compound & symmetry & case & theory & result \\
\hline
rutile-type RuO$_{2}$ & - & +6.75% [100]/[001] shear strain & DFT-r2SCAN & density of states within about 0.2 eV of the Fermi level 0.516 states/eV per atom; energy relative to the unstrained cell 18.03 meV/atom; shear stress 8.198 GPa \\
NpCuPO & P4/nmm & - & DFT (LDA) & density of states within about 0.2 eV of the Fermi level 1.316 states/eV per atom; spin polarisation near the Fermi level 95.31 %; largest spin moment on one atom 2.617 μB \\